Simulation summary

Crystal  Space group  Case  Functional  Result
ordered In0.5Al0.25Ga0.25Se  P1, triclinic  +0.8% equibiaxial strain in (010)  HSE06  computed smallest direct gap 1.353 eV
CoNi2InSb  P-6m2  -  HSE06  density of states within about 0.2 eV of the Fermi level 0.446 states/eV per atom